DFT results

r2SCAN+rVV10 run on free-standing (101) slab of tetragonal (P42/nmc) Hf₀.₅Zr₀.₅O₂ with 3 cation layers, indices on the 3.6×3.6×5.2 Å cell, Hf/Zr in alternate planes, in-plane lattice optimized, area normalization to the as-cut cell, no passivation (remark: the same calculation in HSE06 missed its lab check; the k-mesh can miss a band edge) finished: IE from the bulk valence band edge (higher-E_vac face) = 7.60 eV, ionisation energy from the bulk band edge (face with the lower vacuum level) = 7.58 eV
r2SCAN+rVV10 run on free-standing (101) slab of tetragonal (P42/nmc) HfO₂ with 5 cation layers, indexed in a 3.6 × 3.6 × 5.2 Å basis, double-sided H₂O adsorption, 5 per side per 45 Å² cell (remark: not checked against measurements; it may have no barrier to the lower form; some molecules are loosely bound and turn easily; sensitive to the arrangement of H; only metastable; the k-mesh can miss a band edge) finished: average ionization potential of the two surfaces = 5.67 eV, depth of the conduction band minimum below the vacuum level, averaged over both faces = 0.80 eV